With r2SCAN on HSE06 geometries, we obtain for C on O's site next to Si on Hf's site in monoclinic HfO2 (P21/c) (charge +1, spin 1/2, on the O site with 4 Hf at a mean 2.20 Å, about C1 symmetry, nucleus: Hf with 7 O at 2.02 to 2.30 Å, 3.19 Å from the atom with the most spin) (remark: this charge is never the stable one; the isotropic part lacks core polarization) an isotropic hyperfine coupling constant of ¹⁷⁷Hf of 15.6 MHz and a ¹⁷⁷Hf anisotropic hyperfine parameter b (A∥ = a + 2b) of 1.06 MHz.